Computed values

PET-MAD-S 1.6 (machine-learned potential) gives FrLuSe2 (P63/mmc) a volume per atom of 33 Å3/atom.
AM05 gives Al<sub>2</sub>MoNi (Fm-3m, cubic) (+2% (001) biaxial strain) a volume per atom of 14 Å3/atom.
r²SCAN predicts that SrLu2Se4 (Fd-3m) has a volume per atom of 31 Å3/atom.
SCAN+rVV10 predicts that CdGe<sub>2</sub>SeTe<sub>2</sub> (P3m1, trigonal) has a volume per atom of 25 Å3/atom.
GGA-PBEsol gives GeIn<sub>2</sub>N<sub>4</sub>Zn (Pm, monoclinic) a volume per atom of 13 Å3/atom.
EAM (force field) predicts that WPt2 (Immm) (+3% biaxial strain in the (001) plane) has a volume per atom of 17 Å3/atom.
OFR2 gives RhRuSnZn (F-43m, cubic) a volume per atom of 15 Å3/atom.
optB86b-vdW predicts that Si<sub>3</sub>Ti<sub>2</sub>V (Amm2, orthorhombic) has a volume per atom of 14 Å3/atom.
GGA-PBEsol gives half-Heusler RhScTe a volume per atom of 20 Å3/atom.
GGA-PBEsol gives BiO<sub>2</sub>SeY (I4mm, tetragonal) a volume per atom of 18 Å3/atom.
GGA-PBEsol predicts that Cu<sub>2</sub>GaZr (P6<sub>3</sub>/mmc, hexagonal) has a volume per atom of 15 Å3/atom.
HSE gives Ba<sub>2</sub>Lu<sub>2</sub>O<sub>5</sub> (Ima2, orthorhombic) a volume per atom of 18 Å3/atom.